Computed values

According to evGW0, Na3As-type Na3P has a calculated E_gap of 1.78 eV.
According to DD-r2SCANH with spin-orbit coupling, Li4Pt5O12 (space group No. 10) has a calculated E_gap of 3.21 eV.
According to DFT (r2SCAN), Mg3BN3 (space group No. 63) has a calculated E_gap of 0.87 eV.
At the hybrid DFT (HSE06) level, Ti2Se (space group R3m) shows a calculated E_gap of 0.00 eV.
At the r2SCAN+rVV10 level, TlAl2AsO6 (space group No. 147) shows a calculated E_gap of 2.92 eV.
According to hybrid DFT (HSE06), LiTaIrIn (space group No. 216) has a calculated E_gap of 1.56 eV.
At the hybrid DFT (HSE06) level, HoO(OH) (space group R3m) (remark: 4f levels left out) shows a calculated E_gap of 6.27 eV.
According to r2SCAN+D4, POCl2F (space group P21/c) has a calculated E_gap of 5.83 eV.
Measurements on WTe2 (1T', 6-layer polytype) find a band gap of 0.06 eV (quantum spin Hall monolayer on bilayer graphene/6H-SiC, ARPES). According to hybrid DFT (HSE06), 2H-WTe2 (space group No. 194) has a calculated E_gap of 1.43 eV.
According to DFT (r2SCAN), KBa2Ga5Si (space group No. 187) has a calculated E_gap of 0.00 eV.
According to r2SCAN+rVV10, TlSnSbO6 (space group No. 102) has a calculated E_gap of 0.76 eV.
At the r2SCANh level, NaNO (space group No. 2) shows a calculated E_gap of 3.62 eV.
At the DFT (r2SCAN) level, Sc3Ni4Si4 (space group No. 71) shows a calculated E_gap of 0.00 eV.
According to hybrid DFT (HSE06), HgWO4 (space group No. 15) has a calculated E_gap of 3.74 eV.
At the hybrid DFT (HSE06) level, Li2TaSbO6 (space group No. 34) shows a calculated E_gap of 4.99 eV.
At the DFT (r2SCAN) level, Li15Sn2Si (space group No. 191) shows a calculated E_gap of 0.00 eV.